At the r²SCAN level, an O atom (bonded to 2 Ga and 1 Zn; 3.97 Å from the defect) at interstitial H (charge +1; as a hydroxyl; nearest metals Zn at 2.3 Å, Ga at 2.4 Å, Ga at 2.9 Å, Zn at 3.0 Å and Ga at 3.1 Å) in amorphous Ga-Zn oxide (Ga:Zn = 2:1) (remark: such values missed their lab check; a learned potential made the glass; includes a lasting rearrangement of the glass) shows a quadrupole coupling C_Q of ¹⁷O of 5.62 MHz and a field-gradient asymmetry η of 0.82. According to HSE06 on r2SCAN geometries, an O atom (bonded to 3 In; 3.81 Å from the defect) at an O vacancy (charge +2; the missing O was bonded to 2 In and 1 Zn; nearest metals In at 2.1 Å, Zn at 2.4 Å, In at 3.0 Å, Zn at 3.0 Å and In at 3.2 Å) in amorphous ternary oxide containing indium and zinc in a mole ratio of 2 to 1 (remark: such values missed their lab check; a learned potential made the glass; includes a lasting rearrangement of the glass) has a quadrupole coupling C_Q of ¹⁷O of 3.00 MHz. At the HSE06 on r2SCAN geometries level, an O atom (bonded to 2 In and 1 Ga at 1.86 to 2.17 Å) in amorphous In-Ga oxide (In:Ga = 2:1) (defect-free, quenched sample 6) (remark: such values missed their lab check; a learned potential made the glass) shows a quadrupole coupling C_Q of ¹⁷O of 4.79 MHz. According to HSE06 on r2SCAN geometries, an O atom (bonded to 3 Ga at 1.80 to 2.20 Å) in amorphous ternary oxide containing indium and gallium in a mole ratio of 1 to 2 (defect-free, quenched sample 4) (remark: such values missed their lab check; a learned potential made the glass) has a quadrupole coupling C_Q of ¹⁷O of -4.35 MHz. According to HSE06 on r2SCAN geometries, an O atom (bonded to 2 Ga and 1 Zn; 2.99 Å from the defect) at an O vacancy holding one H (charge +1; as H on metal; the missing O was bonded to 3 Ga; nearest metals Ga at 1.8 Å, Ga at 2.1 Å, Ga at 2.9 Å, Ga at 3.1 Å and Ga at 3.7 Å) in amorphous Ga-Zn oxide (Ga:Zn = 5:1) (remark: such values missed their lab check; a learned potential made the glass; includes a lasting rearrangement of the glass) has a quadrupole coupling C_Q of ¹⁷O of 4.88 MHz.